r²SCAN gives CeRaO$_{3}$ in Imma, orthorhombic an EFG tensor eigenvalue V$_{zz}$ for Ra of -10.3 ×10²¹ V/m², a η$_{Q}$(Ra) of 0.66, an EFG tensor eigenvalue V$_{zz}$ for Ce of -2.72 ×10²¹ V/m² and a η$_{Q}$(Ce) of 0.84.
r²SCAN predicts that Al$_{2}$AgTa in P4/mmm, tetragonal has a L* (CIELAB colour) of 73, an a* (CIELAB colour) of -1, a b* value of -2 and a chroma (C*$_{ab}$) of 2.
r²SCAN predicts that Al$_{2}$Ag$_{3}$La in P6/mmm, hexagonal (remark: metallic, and in good metals electrons carry most of the heat) has an electronic thermal conductivity at 300 K from the Wiedemann–Franz law (PBEsol) of 20 W/(m K), a bulk modulus divided by modulus of rigidity of 3.18, a longitudinal acoustic velocity of 4.20 km/s, a shear wave velocity of 1.98 km/s, an average sound speed v$_{avg}$ of 2.23 km/s, a Debye temperature T$_{D}$ of 243 K and a minimum lattice thermal conductivity of 0.61 W/(m K).
r²SCAN predicts that Mn$_{4}$GeSe$_{8}$ in R$\bar{3}$m, rhombohedral has an on-site magnetic moment m_Ge of 0.04 μB.
r²SCAN predicts that Na$_{5}$ClF$_{4}$ in C2/m, monoclinic has an effective mass of electrons of 0.54 m0.
r²SCAN predicts that Rh$_{6}$NiFe$_{3}$ in P2$_{1}$/m, monoclinic has a N_3d(E$_{F}$) of Fe in states/(eV·Fe atom) of 0.43, a N_3d(E$_{F}$) of Ni in states/(eV·Ni atom) of 0.99 and a N_4d(E$_{F}$) of Rh in states/(eV·Rh atom) of 0.80.
r²SCAN predicts that Li5NpN4 in Immm has an electron density-of-states effective mass of 5.9 m0, an effective conduction band density of states (300 K) of 3.6e+20 cm^-3, a gap to the next-higher conduction band of 0.20 eV, an effective mass of a hole (m*$_{h}$) of 0.97 m0, a density of states effective mass of holes of 1.1 m0 and a 300 K effective density of valence-band states N$_{V}$ of 2.9e+19 cm^-3.
r²SCAN predicts that ZnCdO$_{2}$ in Cm, monoclinic has an effective electron mass at 30° to the ab-plane normal of 0.12 m0 and an effective mass of electrons in the plane perpendicular to that direction of 0.14 m0.
r²SCAN predicts that Zn$_{2}$AgMg$_{6}$ in P$\bar{3}$m1, trigonal has a per-atom electron population of the occupied Ag(4d) states of 9.9, a DOS-weighted average of E − E$_{F}$ over occupied Ag 4d states of -5.56 eV, a per-atom electron population of the occupied Zn(3d) states of 10 and a DOS-weighted average of E − E$_{F}$ over occupied Zn 3d states of -7.62 eV.
r2SCAN+U gives V$_{2}$Sc$_{2}$O$_{7}$ in P$\bar{1}$, triclinic a net magnetic moment μ of 0.18 μB/atom.
r²SCAN predicts that Ta$_{2}$Y$_{3}$N$_{6}$ in I4/mmm, tetragonal has an imaginary part of the dielectric constant due to interband transitions at 3 eV of 5.8 and an imaginary part of the dielectric constant due to interband transitions at 5 eV of 10.
r²SCAN predicts that WNi9Sn2 in P4/mmm has a calculated energy band gap of 0.00 eV.
r²SCAN predicts that RuCo$_{3}$Zr$_{2}$ in R$\bar{3}$m, rhombohedral has a μ_0M_s of 0.51 T and a spin polarization at E$_{F}$ of -14 %.
r²SCAN gives Ni$_{8}$ScLa$_{3}$ in R3m, rhombohedral a NN Ni–Ni separation of 2.47 Å, a nearest-neighbour La–Ni distance of 2.88 Å and a nearest-neighbour Sc–Ni distance of 2.89 Å.
r²SCAN gives SnHgEu in P6$_{3}$mc, hexagonal a stiffness coefficient c$_{11}$ of 94.1 GPa, a stiffness coefficient c$_{12}$ of 45.3 GPa, a stiffness coefficient c$_{13}$ of 27.8 GPa, a stiffness coefficient c$_{33}$ of 58.9 GPa and a stiffness coefficient c$_{44}$ of 38.6 GPa.
r2SCAN+U predicts that Fe$_{4}$Sm$_{2}$Ba$_{2}$O$_{11}$ in Cmmm, orthorhombic has an effective mass of electrons of 2.50 m0.
r²SCAN gives AgGa6Al5 in C2/m an average Bader charge of Ag of -0.32 e, an average Bader charge of Ga of -0.75 e and an average Bader charge of Al of 0.97 e.
r²SCAN predicts that Ni3Sn-type lanthanum trialuminide in P6$_{3}$/mmc, hexagonal has a ρ × λ (worst axis) of 37.7 ×10⁻¹⁶ Ω m².
r²SCAN gives ZrCu$_{3}$Fr$_{2}$F$_{12}$ in R$\bar{3}$m, rhombohedral an electron effective mass in the ab plane of 2.4 m0.
r²SCAN predicts that Ag$_{5}$Mg$_{6}$Ge in P2/m, monoclinic has a calculated energy band gap of 0.00 eV.
r²SCAN predicts that alpha-SnF2 in C2/c has a bulk modulus divided by modulus of rigidity of 1.37, a longitudinal acoustic velocity of 2.68 km/s, a shear wave velocity of 1.63 km/s, an average sound speed v$_{avg}$ of 1.80 km/s, a Debye temperature T$_{D}$ of 206 K and a minimum lattice thermal conductivity of 0.49 W/(m K). Experiment gives SnF2 (C2/c) a Debye temperature of 198.4 K (monoclinic, single crystal, 293 K, from elastic constants, from Hill average velocities).
r²SCAN gives Ga$_{6}$Pu in P4/nbm, tetragonal a NN Ga–Ga separation of 2.43 Å and a nearest-neighbour Pu–Ga distance of 3.17 Å.
r2SCAN+rVV10 predicts that CdYbBaSbP in Cmc2$_{1}$, orthorhombic has an EFG tensor eigenvalue V$_{zz}$ for Ba of 3.37 ×10²¹ V/m², a η$_{Q}$(Ba) of 0.38, an absolute value of the nuclear quadrupole coupling constant of barium of 19.2 MHz, a highest ν$_{NQR}$(Ba) of 9.85 MHz, an EFG tensor eigenvalue V$_{zz}$ for Cd of 6.01 ×10²¹ V/m² and a η$_{Q}$(Cd) of 0.47.
HSE predicts that VCdRbCl$_{6}$ in C2, monoclinic has a calculated energy band gap of 3.06 eV.
r2SCAN+rVV10 predicts that the 151Eu Mössbauer spectrum of K5EuTaP4 in Cc has a Eu Mössbauer shift δ (w.r.t. EuF$_{3}$) of -10.9 mm/s, a Eu Mössbauer quadrupole coupling constant e²qQ of -16.63 mm/s, an EFG tensor eigenvalue V$_{zz}$ for Eu of -13.2 ×10²¹ V/m² and a η$_{Q}$(Eu) of 0.48.
r2SCAN+rVV10 predicts that GaH$_{2}$Cl$_{3}$ in Cmcm, orthorhombic has a conduction-band effective mass along c of 0.54 m0, an effective electron mass in the a direction of 0.93 m0 and an effective electron mass in the b direction of 5.2 m0.
r²SCAN gives CdPd$_{2}$Ce$_{2}$ in P4/mbm, tetragonal a volume per atom of 23.8 Å^3/atom.
r²SCAN gives IrSrBa$_{14}$ in Imm2, orthorhombic a nearest-neighbour Ba–Ir distance of 3.06 Å, a NN Ba–Ba separation of 3.85 Å and a nearest-neighbour Ba–Sr distance of 4.21 Å.
r2SCAN+U gives Cu5Co19O32 in Cm a net magnetic moment μ of 0.00 μB/atom.
r2SCAN+rVV10 shifted to the HSE06 gap predicts that C$_{2}$H$_{7}$BF$_{4}$N$_{4}$O in P2$_{1}$/c, monoclinic has an index of refraction along b at a wavelength of 589 nm of 1.45, a refractive index n at 43° from [100] (λ = 589 nm) of 1.58 and a refractive index at 589 nm at 27° to the c axis of 1.62.
r²SCAN gives IrNiLaGe$_{2}$ in P4/nmm, tetragonal an abs. cross section per particle volume (small sphere in water, 400–700 nm) of 15 μm²/μm³ and an abs. cross section per particle volume (small sphere in water, 700–1350 nm) of 6.7 μm²/μm³.
r2SCAN+rVV10 gives C24H32Cl4N8O2Pt in P-1 an atomisation energy per atom including spin-orbit effects of 4.55 eV per atom.